Simulation summary

compound; space group; method; result
Sc2Br2Cl; C2/m; r²SCAN+rVV10; electron effective mass 2.70 mₑ
Zr6TiBi2; P-62m; r²SCAN; "spectral width of the hyperbolic regime 0.00 eV; average interband ε₂ between 800 and 2500 nm 43"
Ca3Rh4Sn2; C2/m; r²SCAN; "Ca 3d projected DOS at the Fermi level (states/eV per Ca atom) 0.21; Rh 4d projected DOS at the Fermi level (states/eV per Rh atom) 0.73; Sn 5s projected DOS at the Fermi level (states/eV per Sn atom) 0.053; Sn 5p projected DOS at the Fermi level (states/eV per Sn atom) 0.59"
SrZrWO6; No. 163; r²SCAN shifted to the HSE06 gap; "real part of the refractive index at 589 nm with the electric field perpendicular to c 2.08; refractive index n in the crystallographic c direction at λ = 589 nm 1.96"
Zr2GaC; P63/mmc; r²SCAN; "average net Bader charge per Zr atom 1.65 e; average net Bader charge per Ga atom -1.10 e; average net Bader charge per C atom -2.20 e"
MgPdCuAl; F-43m; r²SCAN; E_f -0.5 eV/atom
TbHoN2; No. 166; r²SCAN; E_f -2.0 eV/atom
C4H10Cl2N10Zn; No. 15; r²SCAN+rVV10; theoretical direct band gap 4.71 eV
CsTmMgS3; Cmcm; r²SCAN+rVV10; "average net Bader charge per Cs atom 0.83 e; average net Bader charge per Tm atom 1.98 e; average net Bader charge per Mg atom 1.66 e; average net Bader charge per S atom -1.49 e"
alpha-bismuth stannate; No. 9; r²SCAN; "C11 179 GPa; C12 78.8 GPa; C13 71.3 GPa; C22 212 GPa; C23 78.5 GPa; C33 216 GPa"
Ti4GaAl; C2/m; r²SCAN; "modulus of rigidity (G) 67.8 GPa; Young modulus 172 GPa; Poisson's coefficient ν 0.27; mass per unit volume 4.91 g/cm³; bulk modulus under hydrostatic loading 123 GPa; universal anisotropic index 1.4"
Mg2Ni; I4/mcm; r²SCAN; "average Bader volume of Mg 8.0 Å³; average Bader volume of Ni 34.4 Å³"